{"compound": "C₂₀H₁₉ClN₂O", "space_group": "P1", "method": "r2SCAN+rVV10", "splitting of the top two valence bands [eV]": 0.04}
{"compound": "Tm(HCO₂)₃ (thulium formate)", "space_group": "R3m", "method": "DFT-r2SCAN", "splitting of the top two valence bands [eV]": 0.00}
{"compound": "Li2TlNbS4", "space_group": "I-42m", "method": "DFT-r2SCAN", "splitting of the top two valence bands [eV]": 0.69}
{"compound": "strontium thulium oxide SrTm₂O₄", "space_group": "Pnma", "method": "DFT-r2SCAN", "splitting of the top two valence bands [eV]": 0.00}
{"compound": "C₆H₁₃N₁₅O₅", "space_group": "P1̄", "method": "r2SCAN+rVV10", "splitting of the top two valence bands [eV]": 0.02}
{"compound": "rubidium yttrium bismuth sulfide Rb₃YBi₂S₆", "space_group": "C2/m", "method": "r2SCAN+rVV10", "splitting of the top two valence bands [eV]": 0.21}
{"compound": "actinium platinum oxide Ac₂PtO₄", "space_group": "Cmce", "method": "DFT-r2SCAN", "splitting of the top two valence bands [eV]": 0.00}
{"compound": "K2PdAs2Se6", "space_group": "P-3", "method": "r2SCAN+rVV10", "splitting of the top two valence bands [eV]": 0.33}
{"compound": "C3H10Cd2N2Se2", "space_group": "Cmc21", "method": "r2SCAN+rVV10", "splitting of the top two valence bands [eV]": 0.00}
{"compound": "Ca₄P₆N₁₂S", "space_group": "I4̄3m", "method": "DFT-r2SCAN", "splitting of the top two valence bands [eV]": 0.00}
{"compound": "rubidium lanthanum terbium selenide Rb₃LaTb₂Se₆", "space_group": "C2/m", "method": "r2SCAN+rVV10", "splitting of the top two valence bands [eV]": 0.00}
{"compound": "potassium zirconium fluoride K₅Zr₂F₁₃", "space_group": "C2/m", "method": "DFT-r2SCAN", "splitting of the top two valence bands [eV]": 0.00}